Calculated properties

r2SCAN+rVV10 run on Y₉C₄OI₈ (Pmmn, #59) finished: ratio of the highest to the middle plasma frequency = 2.3
r2SCAN+rVV10 run on Cs3Pt2Ge2Br (Cmcm) finished: ratio of the highest to the middle plasma frequency = 8.2
r2SCAN+rVV10 run on WReTe₂ (Pm, #6) finished: ratio of the highest to the middle plasma frequency = 10.0
r2SCAN+rVV10 run on CsMo₄S₈ (P1̄, #2) finished: ratio of the highest to the middle plasma frequency = 5.1
r2SCAN+rVV10 run on K₄AgPbBi₂ (Pma2, #28) finished: ratio of the highest to the middle plasma frequency = 2.9
derived from a sum over the Fermi surface (r2SCAN on LDA's structure, without spin-orbit coupling) run on Nb₃AsTeI₅ (Pm, #6) finished: ratio of the highest to the middle plasma frequency = 3.2
r2SCAN+rVV10 run on Ca4IrN3 (P21/m) finished: ratio of the highest to the middle plasma frequency = 20.0
r2SCAN run on CsP₂ (P2₁/m, #11) finished: ratio of the highest to the middle plasma frequency = 8.7
r2SCAN+rVV10 run on Ca₂Ni(CN₂)N (Pmmm, #47) finished: ratio of the highest to the middle plasma frequency = 4.0
r2SCAN+rVV10 run on NbWO₂Cl₄ (Cm, #8) finished: ratio of the highest to the middle plasma frequency = 6.9